Calculated properties

At the r2SCAN-D4/SMD//B3LYP-D4 level, the aqueous cleavage of the Si-O bond of SiF-O at a corner of the prism Si6O9, on the edge between its two triangles, whose other corners bear H (a cluster model of SiO2) by HF2⁻ (3 further explicit waters, etchant at 1 mol/L, associative path) (remark: this method missed its lab check) shows a Gibbs free energy barrier at 25 °C (largest rise from the reactants or any preceding minimum) of 35.7 kJ mol⁻¹ and a log10 of the Eyring rate constant per bond (s⁻¹) at 25 °C and 1 M etchant of 6.5.

At the LAK on r2SCAN geometries level, an In atom (bonded to 6 O; 3.01 Å from the defect) at an O vacancy holding two H (charge +2; as one H on metal and a hydroxyl; the missing O was bonded to 2 In and 2 Ga; nearest metals Ga at 1.8 Å, In at 2.4 Å, Ga at 2.4 Å, In at 2.4 Å and Ga at 3.4 Å) in a-In-Ga-O (cation ratio In:Ga = 3:1) (remark: such values missed their lab check, which had only other elements; a learned potential made the glass; the sign means little, as η is near 1) shows a C_Q (e²qQ/h) of ¹¹⁵In of 337 MHz.

At the r2SCAN on HSE06 geometries level, the S–Ti complex (S$_{N}$–Ti$_{Al}$) in w-AlN (charge +1, spin 1/2, about Cs symmetry, nucleus: Ti with 4 N at 1.91 to 2.38 Å and 1 S at 2.36 Å, part of the defect and with the most spin) (remark: transition-metal guests' couplings missed their lab check; the orbital term is left out, and may be large; in a test radical the isotropic part was over 25% off the all-electron value) shows a dipolar hyperfine constant T for ⁴⁷Ti (A∥ = a$_{iso}$ + 2T) of 13.1 MHz.

At the transition-state theory with Eckart tunneling on ωB97M-V//ωB97X-D3(BJ) level, the vapor-phase conversion of Pt(CH$_2$CHCH$_2$)$_2$ and Ga(CH$_3$)$_3$ into Pt(CH$_2$CHCH$_2$)(CH$_3$) and Ga(CH$_2$CHCH$_2$)(CH$_3$)$_2$ by exchange of ligands (remark: not checked against measurements; a lower saddle may exist) shows a log10 of the ratio of reaction rate to collision rate at 100 °C in the high-pressure limit of -15.4, a log10 of the ratio of reaction rate to collision rate at 200 °C in the high-pressure limit of -11.9, a log10 of the ratio of reaction rate to collision rate at 300 °C in the high-pressure limit of -10.4 and a log10 of the ratio of reaction rate to collision rate at 400 °C in the high-pressure limit of -9.7.

At the HISS level, an O vacancy with added N near the interface of amorphous SiO$_2$ on monolayer MoS$_2$ (1.8 Å into the amorphous SiO2 from interface 1) (remark: one site in one model; not checked against measurements) shows an E$_{bind}$ of N (isolated-atom reference, positive = stable against loss of the atom), same charge 0 with and without the atom of 5.32 eV, a binding energy (positive if bound) relative to a free N atom, Fermi level at mid-gap of monolayer MoS$_2$ of 5.32 eV and an energy to remove the bound N as a free atom, with E$_F$ at the CBM of monolayer MoS$_2$ of 6.19 eV.

At the rev-vdW-DF2 level, atomic hydrogen adsorbed on the aluminum-terminated (100) surface of NiAl (1.5 H atoms/nm², most stable site) (remark: this method missed its lab check on pure metals; the clean slab may be magnetic) shows a dissociative adsorption energy of gaseous H$_2$ per H atom (negative for exothermic adsorption) of -0.52 eV.

According to r²SCAN, substitutional Y on the Si site (Y$_{Si}$) in RhSi (space group Pnma, no. 62) (remark: not checked against measurements) has a dissolution energy of Y with elemental bulk Y and Si as reference states of 1.94 eV.

At the r2SCAN+rVV10 level, one H2 molecule on free-standing graphene with a four-atom hole (one C and its three neighbours) (in its physisorption well) shows a maximum displacement magnitude u$_{max}$ among sheet atoms of 0.00 Å and a net spin magnetic moment μ$_s$ of 1 μB.

According to binary-encounter-Bethe (BEB) theory on G0W0 levels//ωB97X-D3(BJ), gaseous NbO2(OH) (name: hydroxodioxoniobium) (remark: not checked against measurements) has a maximum of the total ionization cross section σ$_{ion}$(E) for electron collisions of 10.0 Å² and a peak position of the electron-impact ionization cross section of 90 eV.

At the binary-encounter-Bethe (BEB) theory on G0W0 levels//ωB97X-D3(BJ) level, gaseous SnH3Me (name: trihydrido(methyl)tin) (remark: not checked against measurements) shows a peak position of the electron-impact ionization cross section of 60 eV.

According to harmonic transition-state theory on rev-vdW-DF2, the reaction NiCp(NO)* + H* → Ni(NO)* + CpH* on Al-terminated Ni2Al3(10-11) (remark: this method missed its lab check on barriers; a ligand is bound by another atom than usual; probably too high; only an estimate, as no saddle converged) has a log10(k$_{rev}$/s⁻¹) at 300 °C, per site at unit coverages of -6.6.

At the HSE06 on r2SCAN geometries level, an O atom (bonded to 4 In; to 3 In without the defect; 3.32 Å from the defect) at an O vacancy holding one H (charge -1; as H on metal; the missing O was bonded to 4 In; nearest metals In at 1.6 Å, In at 2.0 Å, In at 2.3 Å, In at 2.7 Å and In at 3.8 Å) in a-In–Ga–Zn–O with cation ratio In:Ga:Zn = 4:1:1 (remark: such values missed their lab check; a learned potential made the glass; it may ionize in a larger cell; metals trap two of the electrons, and in HSE06 such forms are almost never as stable as charge +1) shows a C_Q (e²qQ/h) of ¹⁷O of 2.70 MHz.

According to HISS, V_Si near the interface of SiO$_2$ on strain-relaxed Si$_{0.5}$Ge$_{0.5}$(001) (3.3 Å into the Si0.5Ge0.5 from interface 2, at a site bonded to 2 Ge + 2 Si, Fermi level at the VBM of Si0.5Ge0.5, against Si) (remark: one site in one model; not checked against measurements) has a defect formation energy in charge state +1 of 3.85 eV.

At the CCSD(T)//ωB97X-D3(BJ) level, the gas-phase ion-pair formation e⁻ + GaMe2(OAc) → GaMe(OAc)⁺ + CH3⁻ + e⁻ (remark: not checked against measurements) shows a thermochemical reaction threshold ΔE(0 K) of 9.68 eV.

According to LDA, a bilayer of GaSe-type Ga2SSe (S-Ga-Ga-Se from the bottom) on H-MoTe2 in AbA BccB stacking (sites lettered from the bottom, anions in capitals, strained to a common lattice) (remark: not checked against measurements) has a perpendicular distance between facing atomic planes of neighbouring layers of 3.124 Å, an out-of-plane potential difference (top minus bottom, in vacuum) of 170.9 mV, an interlayer shear mode frequency in the rigid-layer approximation of 18.0 cm⁻¹ and a layer-breathing mode (LBM) frequency for rigid layers of 26.7 cm⁻¹.

According to a mean-field microkinetic model on r2SCAN+rVV10//rev-vdW-DF2 (worse than guessing on published processes), thermal (plasma-free) ALD of Mo on Mo(321), MoO$_2$I$_2$ + NH$_3$ chemistry (doses: 10 Pa for 2 s then 100 Pa for 10 s, with 5 s purges) (remark: this model missed its lab check; every site acts as a step edge in the model; saturation is unsure, as dense layers rebuild the surface; no growth of Mo, with solid MoN favoured; that may be false, as this functional puts deposition too far uphill) has a net Mo atom uptake per ALD cycle at 100 °C of 0.00 atoms/nm².

According to HSE06 on r2SCAN geometries, an O atom (bonded to 1 In, 1 Ga and 1 Zn; 3.26 Å from the defect) at interstitial H (charge +1; as a hydroxyl; nearest metals Ga at 2.3 Å, Zn at 2.4 Å, Zn at 2.5 Å, Zn at 2.7 Å and Ga at 2.9 Å) in a-In–Ga–Zn–O with cation ratio In:Ga:Zn = 1:3:2 (remark: such values missed their lab check; a learned potential made the glass; includes a lasting rearrangement of the glass) has a C_Q (e²qQ/h) of ¹⁷O of 6.64 MHz.

At the r2SCAN+rVV10 level, the reaction La-O-H* + LaCp3 → La-O-La(C5H5)2* + CpH (next cycle's ligand exchange; following O-H* + LaCp3 → O-La(C5H5)2* + CpH and then O-La(C5H5)2* + H2O → O-La(C5H5)(OH)* + CpH and then O-La(C5H5)(OH)* + H2O → O-La(OH)2* + CpH; the grafted La is bonded to two O and two OH of the surface) on α-cristobalite SiO$_2$(101) with a single-silanol density of 4.9 nm⁻² (1.63 nm² cell) (remark: the reference surface relaxed to a lower form; the starting fragment isn't quite the equation's) shows an E$_{HOMO}$ − E$_{vac}$ of the slab after the reaction step with any gaseous product removed of -5.81 eV, a lowest unoccupied eigenvalue of the final-state slab (E$_{vac}$ = 0, any gas-phase product removed) of -1.75 eV and an outward dipole of the supercell after the reaction and removal of any gaseous by-product, minus that of the pre-reaction surface of -0.15 e Å.

According to r²SCAN, a Ga atom (bonded to 4 O at 1.86 to 1.88 Å) in a-In–Ga–Zn–O with cation ratio In:Ga:Zn = 2:1:3 (defect-free, quenched sample 6) (remark: such values missed their lab check; a learned potential made the glass) has a C_Q(⁷¹Ga) of 10.0 MHz and an EFG asymmetry parameter η of 0.75.

According to LDA, perovskite SrHfO3 with 1 Zn for Hf and 2 Ta for Hf in 8 formula units (lowest arrangement found, stress-free, space group P-1, pseudocubic axes a ≤ b ≤ c, single domain at 0 K and fixed strain) (remark: not checked against measurements) has a dielectric constant along b between fields of ±1 MV/cm of 33.7, a change in polarization along b on applying 1 MV/cm of 2.90 μC/cm2 and an energy stored per unit volume in a 1 MV/cm field parallel to b of 1.44 J/cm³.

According to r²SCAN, a Zn atom (bonded to 4 O at 1.90 to 1.99 Å) in a-In–Ga–Zn–O with cation ratio In:Ga:Zn = 1:1:4 (defect-free, quenched sample 6) (remark: such values missed their lab check; a learned potential made the glass; the sign means little, as η is near 1) has a zinc-67 quadrupolar coupling C_Q of -13.7 MHz and an EFG asymmetry parameter η of 0.99.

At the r²SCAN level, CoPtO$_2$ delafossite (remark: not checked against measurements) shows a percentage Co d character of the projected density of states at the Fermi level of 3 %, a Pt s contribution to the projected density of states at the Fermi level of 11 %, a Pt p contribution to the projected density of states at the Fermi level of 3 %, a percentage Pt d character of the projected density of states at the Fermi level of 78 % and an O p contribution to the projected density of states at the Fermi level of 4 %.

At the HSE06 level, C interstitial near the interface of SiO$_2$ on the (0001) and (000-1) faces of 4H-SiC, model 3 (0.6 Å into the amorphous SiO2 from interface 2, the C face, (000-1), of 4H-SiC against SiO2, bonded to 1 C + 1 O at charge +2, bonded to 1 C + 1 H + 2 Si at charge -2) (remark: one site in one model; includes a wider rearrangement of the stack; the defect moves or rebonds away from this site; this method missed its lab check) shows a trap energy E$_T$ − E$_V$ for the 0/-1 transition, with E$_V$ of 4H-SiC of 2.78 eV, a 0/-1 transition level below the CBM of 4H-SiC of 0.36 eV, a trap energy E$_T$ − E$_V$ for the 0/-1 transition, with respect to the a-SiO$_2$ valence band of 5.40 eV and a CTL (0/-1) depth below the a-SiO$_2$ CBM of 2.08 eV.

According to r2SCAN+rVV10//rev-vdW-DF2, the reaction Rh(Me-amd)(CO)2* → Rh(CO)2* + Me-amd* on Rh(111) precovered with 7.6 CO per nm² (1.57 nm² cell, Me-amd: N,N'-dimethylacetamidinate) (remark: the same calculation in rev-vdW-DF2 missed its lab check on clean surfaces' barriers; the slab's lower magnetic state isn't used; it binds differently on the clean surface) has a transition-state energy relative to that on the clean surface, both referenced to the gas phase of 1.03 eV.

At the rev-vdW-DF2 level, Ti(N(CH3)2)2Cl2 adsorbed on Si-terminated C54-TiSi2(111) precovered with 8.8 Si per nm² (1.36 nm² cell) shows a shortest N-Si distance (adsorbate N, surface Si) of 1.89 Å, a length of the longest Ti-N bond within the adsorbed species of 2.14 Å, a length of the longest C-N bond within the adsorbed species of 1.50 Å and a length of the longest Ti-Cl bond within the adsorbed species of 2.25 Å.

According to binary-encounter-Bethe (BEB) theory on G0W0 levels//ωB97X-D3(BJ), gaseous CH2 (name: methylene) (remark: not checked against measurements) has an electron-impact TICS at 12 eV of 0.131 Å², an electron-impact TICS at 15 eV of 0.457 Å², an electron-impact TICS at 20 eV of 1.05 Å², an electron-impact TICS at 30 eV of 2.01 Å², an electron-impact TICS at 50 eV of 2.76 Å² and an electron-impact TICS at 70 eV of 2.90 Å².

At the BEEF-vdW on rescaled rev-vdW-DF2 geometries level, subsurface O_i in W(110) (the most weakly bound atom of an adsorbed layer of 5.3 O atoms/nm² (3 per cell), with the others left on the surface, most stable site 2.15 to 4.3 Å deep) (remark: the same calculation in rev-vdW-DF2 missed its lab check on pure metals; not fully relaxed) shows an energy relative to adsorbed O of 4.83 eV.

According to DD-PBE0 on HSE06 geometries, substitutional Pd on the Sn site (Pd$_{Sn}$) in rutile SnO$_2$ (charge +1, spin 1/2, about C2v symmetry, nucleus: Sn with 6 O at 2.06 to 2.13 Å, 4.84 Å from the atom with the most spin) has a site spin magnetisation (Voronoi-cell integration) of 0.000 electrons.

At the rev-vdW-DF2 level, Hf(HF)NF2 on Hf/N-terminated HfN(100) shows a shortest Hf-N distance (adsorbate Hf, surface N) of 2.12 Å, a d$_{min}$(Hf_ads-Hf_surf) of 3.00 Å, a shortest F-Hf distance (adsorbate F, surface Hf) of 2.23 Å, a shortest N-Hf distance (adsorbate N, surface Hf) of 2.01 Å, a length of the longest Hf-F bond within the adsorbed species of 2.36 Å and a r(F–H) within the adsorbate of 0.97 Å.

According to harmonic transition-state theory on optB88-vdW//rev-vdW-DF2, the surface reaction HCl(a) → Cl(a) + H(a) over Si-terminated NbSi$_2$(10$\bar{1}$2) precovered by Cl at 9.1 per nm² (1.53 nm² cell) (remark: the same calculation in rev-vdW-DF2 missed its lab check on clean surfaces' barriers; the surface itself rearranges; the layer rearranges into a higher form than its reference, and a lower one may exist; the layer rearranges into a lower form than its reference; the layer has a lower arrangement that the search missed; counts from the reactant's rearranged layer; the search may have missed a lower arrangement of the layer; may include a further rebuilding of the surface) has a log10(k$_{rev}$/s⁻¹) at 300 °C, per site at unit coverages of -5.5.

According to r2SCAN ΔSCF, the Si–vacancy complex (Si$_{Sb}$–Va$_{Sb}$) in cubic GaSb (charge +2, atom: Ga with 1 Si at 2.39 Å and 2 Sb at 2.64 Å, 2.4 Å from the defect) (remark: such values missed their lab check, which had only other elements; one k-point can split like atoms by about 0.3 eV; less sure, as charge may have moved towards the hole) has a Ga 2p BE shift vs. pristine crystal of 0.47 eV and a final-state contribution to the Ga 2p core-level shift relative to the perfect crystal of -0.12 eV.

At the r²SCAN level, a Te-on-Cd antisite defect (Te$_{Cd}$) in zinc-blende CdTe (charge +2, atom: Cd with 4 Te at 2.81 to 2.94 Å, 4.7 Å from the defect) shows a QTAIM atomic charge of Cd in the ground state of 0.59 e and a Δq$_{Bader}$(Cd) relative to the pristine bulk of -0.01 e.